Crystal  Case  Functional  Remark  C-H bond distance [Å]  Smallest bond length d(C–C) [Å]  Maximum C–C bond length [Å]  Vertical distance above the highest heavy atom of the adsorbate-free surface [Å]
hydroxylated α-cristobalite SiO2(101) (single silanols, 4.9 OH/nm²)  C atom (in C8H12Ir; bonded to 2 H and 2 C; one of 4 alike) of the adsorbed product of the step O-H* + Ir(EtCp)(cod) → O-Ir(cod)* + EtCpH (cod = 1,5-cyclooctadiene), coverage 0.61 per nm²  r2SCAN+rVV10  the product may have lower forms  1.09  1.52  1.54  2.7